DFT results

Calculations on MgAl2O4 [Fd-3m] (spinel structure, in tension along [110], other stresses relaxed) with r²SCAN (remark: past the first instability in r2SCAN) yield a true stress σ at a tensile strain of 17.5% of 25.9 GPa, a true stress σ at a tensile strain of 20% of 27.9 GPa, a true stress σ at a tensile strain of 22.5% of 29.4 GPa, a true stress σ at a tensile strain of 25% of 30.8 GPa, a true stress σ at a tensile strain of 27.5% of 32.0 GPa and a true stress σ at a tensile strain of 30% of 32.5 GPa.
With r2SCAN-D4/SMD//B3LYP-D4, we obtain for neutral Ge–O bond hydrolysis in Ge(OH)₃–OGe(OH)₃ (GeO₂ cluster model) in water (no added explicit waters, c(etchant) = 1 mol dm⁻³, adduct-free direct pathway) (remark: this method missed its lab check) a free energy of the pre-reaction complex with respect to the isolated reactants at 25 °C of 2.5 kJ/mol, a Gibbs free energy of the TS relative to separated reactants, Ge-O formation with Ge-O cleavage and H transfer, at 25 °C of 91.4 kJ/mol and a Gibbs free energy of the product complex relative to the separated reactants at 25 °C of 9.8 kJ/mol.
With PBEsol on HSE06 geometries, we obtain for a complex of nitrogen on the arsenic site and a gallium-on-arsenic antisite (N_As–Ga_As) in zinc-blende gallium arsenide (charge 0, spin 1, about Cs symmetry, nucleus: As with 4 Ga at 2.45 to 2.47 Å, 4.02 Å from the atom with the most spin, mean of 2 alike, the higher in isotropic coupling's size of 2 such) (remark: the ground state is unsure; the isotropic part lacks core polarization; in a test radical the isotropic part was over 25% off the all-electron value) an A_iso(⁷⁵As) of 23.0 MHz and an axial hyperfine interaction parameter b for ⁷⁵As (where A∥ = a + 2b) of 8.36 MHz.
With PBE0-D3(BJ)//ωB97X-D3(BJ), we obtain for the protolytic elimination of HF from TiF₄ + HBr to form TiBrF₃ in the gas phase (remark: the same calculation in ωB97M-V missed its lab check on activation energies) an activation enthalpy ΔH‡ at 298 K for the singlet pathway from isolated reactants of 44.0 kJ/mol.
Calculations on one NO molecule in amorphous SiBCN containing 8 atomic percent hydrogen (modeled as Si₂₈B₂₄N₅₄C₈H₁₀) with transition-state theory on PBE0-D3(BJ) on r2SCAN+rVV10 geometries (remark: not checked against measurements; the glass is a bond-switching model; the search can miss sites where the gas takes an electron or reacts; for the intact gas, which may also react with the glass; may be too low, as a cell with no path isn't counted; uncertain by an order of magnitude or more; a real film may be far more permeable; in some cells what the saddle joins is unconfirmed, or the barrier is only a lower bound for its path, or the top is approximate, as no saddle converged) yield a dilute-gas permeability at 200 °C (log10 of the value in mol/(m s Pa), median of 4 cells) of -25.4 and a dilute-gas permeability at 400 °C (log10 of the value in mol/(m s Pa), median of 4 cells) of -22.4.
Calculations on the fourth first-order saddle point for rupture of the Si-N bond of the Si(NH₂)(OH)₂-N(SiH₃)₂ cluster (a model of silicon nitride) by H₂F₃⁻ in aqueous solution (3 further explicit waters, etchant at 1 mol/L, associative path; at this point: Si-N breaks) with ωB97M-V/SMD//B3LYP-D4 yield a WBI of the Si–N bond to the leaving group of 0.18, an IAO charge on the central Si atom of 1.90 e and a leaving N atom charge (IAO) of -1.14 e.
With PBEsol on r2SCAN geometries, we obtain for Ni migration by the vacancy mechanism in PtAl2 [Fm-3m] (on Al's site, paired with a vacancy of Al) (remark: not checked against measurements; activation energies built on it missed their lab check) a diffusion barrier along [110] of 1.19 eV, an Em (3D), upper bound of 1.20 eV and a highest saddle-point energy for solute jumps, relative to the most stable solute–vacancy pair of 1.19 eV.
With r2SCAN+rVV10 on rev-vdW-DF2 geometries, we obtain for an ordered monolayer of the phosphonic acid C11H25O3P (R-PO(OH)2 → RPO3H* + H*, R = undecyl, H* on a surface anion) on bare rutile TiO2(110) (2.61 molecules per nm², 1 per cell) (remark: this kind of calculation missed its lab check; sensitive to the slab's thickness; such changes were mostly too negative) a vacuum level shift ΔE_vac on coating, excluding band bending of -1.12 eV.
Calculations on a free-standing (-111) slab of monoclinic (P21/c) ZrO₂ with 6 cation layers (with 2 H2O taken up on each face, doped with 1 Al for Zr and 1 interstitial H per 44 Å² cell, dopants in the outermost cation layer) with LDA on r2SCAN+rVV10 geometries (remark: the same calculation in r2SCAN+rVV10 missed its lab check) yield an Al segregation energy ΔE_seg (mid-film reference, negative when energetically preferred) of -1.022 eV per Al.
Calculations on K on Zn's site in zinc-blende ZnSe with r2SCAN with HSE06 band edges (remark: this method missed its lab check) yield a highest thermodynamically stable charge state of 1 e and a lowest value of q among the stable charge states of -1 e.
Calculations on amorphous Ta60C15N25 (melt-quenched) with r2SCAN on PBEsol geometries (remark: a learned potential made the glass) yield a Fermi-level density of states of 0.37 states/(eV atom).
With PW6B95-D3(BJ)//ωB97X-D3(BJ), we obtain for the gas-phase reaction Ti(N(CH3)2)4 + cyclo[NHSiH2NHSiH2] → Ti(NHSiH2NHSiH2N(CH3)2)(N(CH3)2)3 (second reactant: a molecular model of a silazane ring of two Si; surface modeled: silicon nitride) (remark: not checked against measurements; a structure keeps a stray imaginary mode) a ΔrH(298 K) of -112.8 kJ/mol.
Calculations on the aqueous cleavage of the Sn-O bond of Sn(CH3)(OH)2-OSn(OH)2CH3 (a cluster model of a tin-oxo resist) by HF with H3O⁺ (extra explicit H2O: 3, etchant: 1 mol/L, preassociated, pathway: metal binds incoming ligand first) with PBE0-D3(BJ)/SMD//B3LYP-D4 (remark: this method missed its lab check; the metal has fewer neighbors than in many solids, so may react far more easily than its film; the metal may hold too few waters; ωB97M-V's barriers on metals are below measured ones; forms with a further bridge, which can be much lower, were left out) yield a common logarithm of the transition-state theory (TST) rate per bond per second with 1 molar pre-associated etchant at 25 °C of 6.4.
With finite-field PBEsol, we obtain for those unreacted O-H bonds that were held in place (2 per cell) around the step O-H* + SiMe3(OMe) → O-SiMe2(OMe)* + CH4 on OH-terminated amorphous SiO₂ (4.1 OH nm⁻²) (1.5 nm² surface cell) (remark: not checked against measurements; one small patch, and a learned potential made the glass; each bond is taken as a local mode) a summed IR stretch intensity (before the step, E ⊥ surface) of 32 km/mol.
With r²SCAN, we obtain for interstitial F at the perfect screw dislocation in SiC (silicon carbide) [F-43m, #216] (Burgers vector 1/2⟨110⟩, line along ⟨110⟩, core structure: glide set, reconstructed with a double period, one defect per 12.3 Å of line) a shortest bond length of F at the dislocation core in the +1 charge state of 1.79 angstrom, a Löwdin Q(F), core site, charge state +1 of -0.41 e, a core-centre distance of the minimum-energy site, charge +1 of 0.3 angstrom and a ΔV/V (Voronoi) of its most favorable site in the clean core (q = +1) of 4.0 %.
Calculations on a C atom (bonded to 2 H and 2 C) of intact adsorbed EtCOOH on pristine cobalt (0001) substrate (at a coverage of 1.19/nm²) with RPBE ΔSCF on r2SCAN+rVV10 geometries (remark: not checked against measurements; the hole is probably overscreened in this small cell; a charge-transfer final state, so the main line may lie higher) yield a core-level C 1s binding-energy shift (relative to C bonded to 2 H and 2 C in gaseous EtCOOH, after adding the adsorbate-free surface's work function) of -0.49 eV.
Calculations on wurtzite ZnO with Cd on 25% of the cation sites ((0001) film at -3% biaxial strain, one quasi-random Zn36Cd12O48 cell, uniform polarization reversal through the layered hexagonal structure) with HSE06 on r2SCAN+rVV10 geometries yield a computed band-gap energy (at the transition state) of 2.02 eV.
With ωB97M-V/SMD//B3LYP-D4, we obtain for the aqueous cleavage of the Si-O bond of SiF-O at a corner of the prism Si6O9, on the edge between its two triangles, whose other corners bear H (a cluster model of SiO2) by HF (3 further explicit waters, etchant at 1 mol/L, associative path) (remark: this method missed its lab check) a TS4 Gibbs energy ΔG referenced to the separate reactants at 25 °C (Si–O bond rupture) of 38.9 kJ/mol and a Gibbs free energy of the product complex relative to the separated reactants at 25 °C of 23.6 kJ/mol.
Calculations on an In atom (bonded to 6 O at 2.10 to 2.27 Å) in amorphous In-Ga oxide (In:Ga = 3:1) (defect-free, quenched sample 6) with HSE06 on r2SCAN geometries (remark: such values missed their lab check, which had only other elements; a learned potential made the glass) yield a QCC C_Q for In-115 of 200 MHz.
With r2SCAN ΔSCF on r2SCAN+rVV10 geometries, we obtain for a C atom (in C6H17N2OZr; bonded to 3 H and C; one of 2 alike) of the adsorbed product of the step O-Zr(NEtMe)3* + H2O → O-Zr(NEtMe)2(OH)* + HNEtMe (earlier: Zr(NEtMe)4 binds at O-H and loses NEtMe as HNEtMe) on (0001)-oriented hexagonal La₂O₃ with a hydroxylated surface carrying 10.0 OH sites per nm² (at a coverage of 0.83/nm²) (remark: not checked against measurements; one of several forms of this termination; the surface is metastable, as it has a lower form; the product may have lower forms) an initial-state part of the C 1s shift (relative to C bonded to 3 H and C in gaseous Zr(NEtMe)4) of -0.41 eV.
Calculations on the reaction Ru(Me-amd)2(CO)2* → Ru(Me-amd)2(CO)* + CO* on Ru(0001) precovered with 5.7 CO per nm² (1.59 nm² cell, Me-amd: N,N'-dimethylacetamidinate) with harmonic transition-state theory on rev-vdW-DF2 (remark: this method missed its lab check on clean surfaces' barriers; may be too fast, as any rise to the separated fragments isn't counted) yield a log10(k1/s⁻¹), forward step, T = 200 °C of 9.9, a log10(k1/s⁻¹), forward step, T = 300 °C of 10.6, a log10(k1/s⁻¹), forward step, T = 400 °C of 11.1 and a log10 of the probability of reaction per impinging gas molecule at 300 °C, provided the layer does not block it of 0.0.
With r2SCAN+rVV10, we obtain for the band of the scissor of SiH2 bonded to C and Ge (one mode per cell) at the reacting site after the step SiH3CH3(g) → SiH2CH3* + H* (at the two atoms of one dimer (bare Ge and bare Ge)) on clean (2 × 1) Ge(001) surface (2.6 nm² surface cell) (remark: the product may have lower forms) a harmonic frequency of 936 1/cm and a vibrational wavenumber in the harmonic approximation with hydrogen exchanged for deuterium of 688 1/cm.
Calculations on the In_6 cluster on a 1T-PtSe₂ monolayer (most stable configuration found, no reaction with the surface) with r2SCAN+rVV10 (remark: this method missed its lab check) yield a per-atom dissociation energy of the supported cluster into isolated adatoms of 0.23 eV, a dissociation energy for loss of one atom as an isolated adatom of 0.48 eV, an Eb/n relative to isolated gas-phase atoms (positive = bound) of 2.05 eV, an energy cost of dividing into two surface-bound clusters with 4 and 2 atoms of 0.68 eV and an energy cost of dividing into two surface-bound clusters with 3 and 3 atoms of 0.87 eV.
Calculations on the Langmuir–Hinshelwood reaction of Ta(CH₃O)₅(NH₂)* with H* yielding Ta(CH₃O)₄(NH₂)* and CH₃OH* on N-terminated epsilon-TaN(10-11) with harmonic transition-state theory on RPBE//rev-vdW-DF2 yield a log10 of the forward rate coefficient in s⁻¹ per surface site at 200 °C, for unit coverages of the reactants of -0.1, a log10 of the forward rate coefficient in s⁻¹ per surface site at 300 °C, for unit coverages of the reactants of 2.6 and a log10 of the forward rate coefficient in s⁻¹ per surface site at 400 °C, for unit coverages of the reactants of 4.5.
Calculations on Cl on O's site in amorphous In-Zn oxide (In:Zn = 1:3) (at an O site originally bonded to In at 2.08 Å, In at 2.11 Å, Zn at 2.15 Å, In at 2.35 Å) with DD-PBE0 (remark: a learned potential made the glass; not checked against measurements; one site in one model; includes a lasting rearrangement of the glass) yield a Fermi level, counted upwards from the conduction band minimum, at which the ion takes two electrons and parts into a neutral O vacancy and a distant ion (charge +1) of 0.05 eV.
Calculations on a potassium interstitial (Kᵢ) in C-type scandium oxide with r2SCAN with HSE06 band edges (remark: the carriers may be the host's own; a lower state may be missing; the host's gap may be too narrow; the carriers probably lie mostly on the host's atoms) yield an ε(0/+) − Ev of 4.71 eV and an Ec − ε(0/+) of 0.99 eV.
With r2SCAN with HSE06 band edges, we obtain for Mo on Zn's site in zinc-blende ZnS [F-43m] (remark: a further charge may be stable; a charge may not be stable) a lowest value of q among the stable charge states of -2 e.
With PBE0-D3(BJ)//ωB97X-D3(BJ), we obtain for the protolytic elimination of CH₃OH from Hf(CH₃O)₄ + N₂H₄ to form Hf(NH₂NH)(CH₃O)₃ in the gas phase (remark: the same calculation in ωB97M-V missed its lab check on transition metals' reaction enthalpies) a ΔrH(298 K) of 41.4 kJ/mol.
Calculations on the first saddle point for aqueous F⁻ etching of the Si-N bond of SiF₃-NHSiF₃, modelling silicon nitride (3 further explicit waters, etchant at 1 mol/L, associative path; at this point: Si-F forms) with ωB97M-V/SMD//B3LYP-D4 yield a WBI of the Si–N bond to the leaving group of 0.79, an IAO charge on the central Si atom of 2.09 e, a leaving N atom charge (IAO) of -1.26 e and a Wiberg index of the developing Si···F bond of 0.05.
Calculations on one H2 molecule in Y₂Si₂O₇ with an amorphous structure (solute at rest in its lowest-energy site in one amorphous cell, centred 2.5 Å from the nearest atom of the solute-free host, minimum solute–host separation r(H–O) = 2.17 Å) with r2SCAN+rVV10 (remark: a learned potential made the glass) yield a Bader charge q_mol of the molecule of -0.01 e, a bond length of the molecule of 0.760 angstrom, a displacement of the most displaced atom of the amorphous host of 0.05 angstrom and a glass deformation energy E_def of 0.02 eV.
Calculations on the H interstitial near the interface between HfO₂/SiO₂ and Si₀.₇₅Ge₀.₂₅(001) strained to Si (0.3 Å into the amorphous SiO2 from interface 4, the lower (001) face of Si0.75Ge0.25 against SiO2, bonded to 1 O at charge +1, bonded to 1 Si at charge -1, Fermi level at the VBM of Si0.75Ge0.25, against H2 molecules) with HSE (remark: one site in one model; its rebonding leaves an atom further out short of a bond; not checked against measurements) yield a defect formation energy in charge state 0 of 1.19 eV.
With r2SCAN on HSE06 geometries, we obtain for manganese on the aluminum site (Mn_Al) in wurtzite aluminum nitride (charge -1, spin 5/2, about C3v symmetry, nucleus: N with 3 Al at 1.84 to 1.85 Å and 1 Mn at 2.06 Å, 2.06 Å from the atom with the most spin, mean of 3 alike) a ¹⁴N nuclear quadrupole coupling constant of 0.12 MHz and a Voronoi spin population of the atom of 0.084 electrons.